trigonal RbCrS$_2$O$_8$ [P$\bar{3}$], N$_{O}$ (4-fold site), site fraction 1/24
functional: LDA
remark: doubtful
total magnetic moment per cell: 8 Bohr magnetons
largest atomic spin magnetic moment: 2.865 Bohr magnetons

monoclinic SrBi$_2$O$_4$ [C2/m], Zr$_{Bi}$ (site 2 of 2), site fraction 1/8
functional: rVV10
total magnetic moment per cell: 1 Bohr magnetons

trigonal CdCo$_2$F$_6$ [P$\bar{3}$1m], Ga$_{Co}$, site fraction 1/6
functional: BLYP
total magnetic moment per cell: 14 Bohr magnetons
largest atomic spin magnetic moment: 2.562 Bohr magnetons

CsKCd2P2 [P-3m1], neutral P vacancy, 24-atom cell
functional: HSE06
remark: doubtful
total magnetic moment per cell: 0.500 Bohr magnetons
largest atomic spin magnetic moment: 0.036 Bohr magnetons

epsilon-FeSi [P213], In substituting for Si, 1 in 16
functional: PBEsol
total magnetic moment per cell: 1.024 Bohr magnetons
largest atomic spin magnetic moment: 0.209 Bohr magnetons

M-GdNbO$_4$, Bi$_{Nb}$, site fraction 1/4
functional: PBEsol
total magnetic moment per cell: 28 Bohr magnetons
largest atomic spin magnetic moment: 6.870 Bohr magnetons

rhombohedral Y$_7$RuI$_{12}$ [R$\bar{3}$], Br$_{I}$ (site 1 of 2), site fraction 1/24
functional: HSE06
total magnetic moment per cell: 2 Bohr magnetons
largest atomic spin magnetic moment: 0.115 Bohr magnetons

rhombohedral Cd$_3$HgZn$_3$S$_7$ [R3m], V$_{Zn}^{×}$ (site 3 of 3), supercell size: 42 atoms
functional: r²SCAN+D3(BJ)-ATM
remark: doubtful: the moment doesn't fit the electron count, so bands are partly filled on this k-mesh
total magnetic moment per cell: 1.785 Bohr magnetons
largest atomic spin magnetic moment: 0.305 Bohr magnetons

alpha-Zn$_3$V$_2$O$_8$, Fe$_{V}$, site fraction 1/4
functional: r²SCAN
total magnetic moment per cell: 3 Bohr magnetons
largest atomic spin magnetic moment: 2.202 Bohr magnetons

trigonal Mg$_2$SiO$_4$ [P$\bar{3}$m1], Mn$_{Mg}$ (site 1 of 2), site fraction 1/12
functional: PBEsol
total magnetic moment per cell: 5 Bohr magnetons
largest atomic spin magnetic moment: 4.433 Bohr magnetons

tetragonal Mg$_3$Cd$_2$ZnTe$_6$ [P$\bar{4}$m2], As$_{Te}$ (site 2 of 3), site fraction 1/24
functional: LDA
remark: doubtful: the moment doesn't fit the electron count, so bands are partly filled on this k-mesh
total magnetic moment per cell: 0.632 Bohr magnetons
largest atomic spin magnetic moment: 0.224 Bohr magnetons

CsKS [P4/nmm], neutral K vacancy, 24-atom cell
functional: PBEsol
remark: doubtful: the moment doesn't fit the electron count, so bands are partly filled on this k-mesh
total magnetic moment per cell: 0.872 Bohr magnetons
largest atomic spin magnetic moment: 0.126 Bohr magnetons

InGaSSe [C2/m], neutral Ga vacancy, 24-atom cell
functional: rVV10
total magnetic moment per cell: 1 Bohr magnetons
largest atomic spin magnetic moment: 0.352 Bohr magnetons

Ca2Al2O5 [Ima2], Cu substituting for Ca, 1 in 8
functional: PBEsol+SOC
total magnetic moment per cell: 0.998 Bohr magnetons
largest atomic spin magnetic moment: 0.565 Bohr magnetons
largest orbital moment magnitude on any atom: 0.100 Bohr magnetons

θ-Al$_2$O$_3$, Pb$_{Al}$ (6-fold site), site fraction 1/12
functional: PBEsol
total magnetic moment per cell: 0.958 Bohr magnetons
largest atomic spin magnetic moment: 0.268 Bohr magnetons

cubic Rb$_2$LiLuCl$_6$ [Fm$\bar{3}$m], O$_{Cl}$, site fraction 1/24
functional: PBEsol
total magnetic moment per cell: 1 Bohr magnetons
largest atomic spin magnetic moment: 0.717 Bohr magnetons

triclinic In$_2$CrMnO$_6$ [P1], V$_{O}^{×}$ (site 1 of 6), supercell size: 30 atoms
functional: r²SCAN
total magnetic moment per cell: 21 Bohr magnetons
largest atomic spin magnetic moment: 3.797 Bohr magnetons

NiO$_2$, Cl$_{O}$ in a sheet, site fraction 1/24
functional: HSEsol
total magnetic moment per cell: 1 Bohr magnetons

monoclinic ordered MoSe$_{0.5}$Te$_{1.5}$ [P2/m], P$_{Se}$, site fraction 1/4
functional: LDA
remark: doubtful
total magnetic moment per cell: 0.000 Bohr magnetons
largest atomic spin magnetic moment: 0.000 Bohr magnetons

RbCaH6N3 [C2/c], neutral N vacancy (4-fold site), 44-atom cell
functional: mTASK
total magnetic moment per cell: 1 Bohr magnetons
largest atomic spin magnetic moment: 0.020 Bohr magnetons

monoclinic Ba$_6$PtS$_5$ [C2/m], P$_{S}$ (site 3 of 3), site fraction 1/15
functional: rMS-RPBEl
total magnetic moment per cell: 0.999 Bohr magnetons

wurtzite ZnS [P6$_3$mc], V$_{Zn}^{×}$, supercell size: 36 atoms
functional: optB88-vdW
remark: doubtful: the moment doesn't fit the electron count, so bands are partly filled on this k-mesh
total magnetic moment per cell: 1.231 Bohr magnetons
largest atomic spin magnetic moment: 0.233 Bohr magnetons

kesterite-type Cu$_2$ZnGeTe$_4$, W$_{Cu}$ (site 2 of 2), site fraction 1/8
functional: r²SCAN
remark: doubtful: the moment doesn't fit the electron count, so bands are partly filled on this k-mesh
total magnetic moment per cell: 1.206 Bohr magnetons
largest atomic spin magnetic moment: 0.870 Bohr magnetons

rhombohedral ordered Cd$_{0.625}$Zn$_{0.375}$S$_{0.75}$Te$_{0.25}$ [R3m], V$_{Te}^{×}$ (site 1 of 2), supercell size: 48 atoms
functional: optPBE-vdW
remark: doubtful
total magnetic moment per cell: 0.210 Bohr magnetons
largest atomic spin magnetic moment: 0.043 Bohr magnetons